First-principles data

HSE06 predicts that the vacancy-vacancy pair (VO–VO) in cubic yttrium oxide (Ia3̄) has a defect magnetic moment μ in the q = +4 state of 0 μB, a defect magnetic moment μ in the q = +3 state of 1 μB, a defect magnetic moment μ in the q = +2 state of 0 μB, a defect magnetic moment μ in the q = +1 state of 1 μB, a defect magnetic moment μ in the q = 0 state of 0 μB and a defect magnetic moment μ in the q = -1 state of 1 μB. HSE06 predicts that Cl on O's site in Sr2TiO(PO4)2 (Cc) (site 4a at 0.0 0.21 0.0) (remark: further charges may be stable) has a (+/0) CTL above the VBM of 3.65 eV and a (+/0) CTL below the CBM of 0.89 eV. r²SCAN+rVV10 with HSE06 band edges gives sulfur on the antimony site (SSb) in monoclinic GeSb₄S₇ (P2₁/m) (2e position (0.84, 0.25, 0.03), grown under conditions most conducive to this defect) a formation energy in the +1 charge state with the Fermi level at the valence band maximum of 1.66 eV, a formation energy in the 0 charge state with the Fermi level at the valence band maximum of 2.32 eV and a formation energy in the -1 charge state with the Fermi level at the valence band maximum of 2.76 eV. r2SCAN predicts that Ca on Zr's site next to Y on Zr's site in monoclinic ZrO2 (P21/c) (remark: the host may rearrange around Ca_Zr–Y_Zr(-1)) has a (-/3-) CTL above the VBM of 0.85 eV.